At the DD-r²SCAN level, yttrium at the hafnium position neighboring an oxygen-site vacancy (Y_Hf–V_O) in monoclinic HfO₂ (on the O site with 3 Hf neighbours at a mean 2.08 Å, net spin 0 μB at charge -1 and 1 μB at charge -2) (remark: the pair isn't bound at some charges; such values missed their lab check) shows a vertical photoionization energy for electron emission from charge state -2 of 1.36 eV.
According to HSE06, platinum at the zinc position (Pt_Zn) in wurtzite ZnO (P6₃mc) (net spin 1 μB at charge +1 and 0 μB at charge 0) (remark: the spin is unsure; such energies were too low in their lab check) has a vertical photoionization energy for electron emission from charge state 0 of 1.77 eV and a vertical emission energy for radiative capture of a hole by the defect in charge state 0 of 0.78 eV.
At the r²SCAN level, an oxygen self-interstitial (Oᵢ) in monoclinic ZrO₂ (net spin 0 μB at charge +2 and 1 μB at charge +1) (remark: one charge is never the lowest (negative U); the host also self-traps holes; such energies were too low in their lab check) shows a vertical photoionization energy for hole emission from charge state +2 of 3.47 eV.
According to r²SCAN, interstitial Cu in alpha-Al2O3 (R-3c) (net spin 0 μB at charge +1 and 1 μB at charge 0) (remark: one charge is never the lowest (negative U); such energies were too low in their lab check) has a vertical photoionization energy for electron emission from charge state 0 of 2.28 eV and a vertical emission energy for radiative capture of a hole by the defect in charge state 0 of 4.87 eV.
According to HISS, carbon at the oxygen position (C_O) in rutile SnO₂ (net spin 0 μB at charge +4 and 1 μB at charge +3, in a metastable form at charge +3) (remark: it has rearranged away from the named sites; one charge is never the lowest (negative U); the same atoms are lower as another defect; an unsure charge correction; such values missed their lab check) has a vertical photoionization energy for electron emission from charge state +3 of 2.12 eV and a vertical emission energy for radiative capture of a hole by the defect in charge state +3 of 1.94 eV.
According to HSE06, As on Ga's site in β-Ga2O3 (C2/m) (on the Ga site with 4 O neighbours at a mean 1.84 Å, net spin 0 μB at charge +2 and 1 μB at charge +1) (remark: one charge is never the lowest (negative U); such energies were too low in their lab check) has a vertical photoionization energy for electron emission from charge state +1 of 2.74 eV.
At the r²SCAN level, carbon at the silicon position neighboring interstitial hydrogen (C_Si–Hᵢ) in alpha-quartz SiO₂ (P3₂21) (net spin 1 μB at charge 0 and 0 μB at charge -1, in a metastable form at charge -1) (remark: it has rearranged away from the named sites; one charge is never the lowest (negative U); such energies were too low in their lab check) shows a vertical photoionization energy for electron emission from charge state -1 of 3.43 eV and a vertical emission energy for radiative capture of a hole by the defect in charge state -1 of 3.18 eV.
According to r²SCAN, Cr on Ti's site in anatase TiO2 (I41/amd) (net spin 1 μB at charge +3 and 2 μB at charge +2) (remark: the same atoms are lower as another defect; the spin is unsure; a lower electronic state was found; the host also self-traps holes; such energies were too low in their lab check) has a vertical photoionization energy for hole emission from charge state +3 of 1.43 eV.
At the r²SCAN level, a substitutional carbon atom neighboring interstitial chlorine (C_Si–Clᵢ) in diamond cubic Si (net spin 1 μB at charge 0 and 0 μB at charge -1, in a metastable form at charge 0) (remark: it has rearranged away from the named sites; such energies were too low in their lab check) shows a vertical photoionization energy for electron emission from charge state -1 of 0.20 eV and a vertical emission energy for radiative capture of a hole by the defect in charge state -1 of 0.57 eV.
At the r²SCAN level, a silicon-on-carbon antisite defect neighboring interstitial oxygen (Si_C–Oᵢ) in 4H-SiC (P6₃mc) (on the hexagonal site of C, net spin 1 μB at charge -1 and 0 μB at charge -2) (remark: one charge is never the lowest (negative U); such energies were too low in their lab check) shows a vertical photoionization energy for electron emission from charge state -2 of 1.28 eV and a vertical emission energy for radiative capture of a hole by the defect in charge state -2 of 1.33 eV.
At the HISS level, an oxygen-on-nitrogen antisite defect (O_N) in Si₂N₂O (Cmc2₁) (net spin 0 μB at charge -1 and 1 μB at charge -2, in a metastable form at charge -2) (remark: one charge is never the lowest (negative U); such values missed their lab check) shows a vertical photoionization energy for electron emission from charge state -2 of 1.97 eV and a vertical emission energy for radiative capture of a hole by the defect in charge state -2 of 5.46 eV.
At the HISS level, antimony at the lanthanum position (Sb_La) in hexagonal La₂O₃ (P-3m1) (net spin 0 μB at charge 0 and 1 μB at charge -1) (remark: one charge is never the lowest (negative U); such values missed their lab check) shows a vertical photoionization energy for electron emission from charge state -1 of 2.87 eV.
According to HISS, Ca on Al's site next to a vacancy of N in wurtzite AlN (P63mc) (net spin 1 μB at charge -1 and 0 μB at charge -2) (remark: a lower electronic state was found; such values missed their lab check) has a vertical photoionization energy for electron emission from charge state -2 of 1.58 eV, a vertical emission energy for radiative capture of a hole by the defect in charge state -2 of 5.04 eV and a vertical photoionization energy for hole emission from charge state -1 of 6.60 eV.
According to r²SCAN, Sc on Ga's site next to interstitial N in wurtzite GaN (P63mc) (net spin 1 μB at charge 0 and 0 μB at charge -1) (remark: such energies were too low in their lab check) has a vertical photoionization energy for electron emission from charge state -1 of 1.42 eV and a vertical emission energy for radiative capture of a hole by the defect in charge state -1 of 0.95 eV.
According to r²SCAN, Al on Si's site next to interstitial H in β-Si3N4 (P63/m) (net spin 0 μB at charge 0 and 1 μB at charge -1, in a metastable form at charge -1) (remark: one charge is never the lowest (negative U); one charge would lose its carrier to a band; such energies were too low in their lab check) has a vertical photoionization energy for electron emission from charge state -1 of 1.78 eV and a vertical emission energy for radiative capture of a hole by the defect in charge state -1 of 3.20 eV.
According to r²SCAN, Si on Y's site in cubic Y2O3 (Ia-3) (on the Y site with 6 O neighbours at a mean 2.28 Å, net spin 1 μB at charge +2 and 0 μB at charge +1) (remark: the host also self-traps holes; such energies were too low in their lab check) has a vertical photoionization energy for hole emission from charge state +2 of 1.12 eV.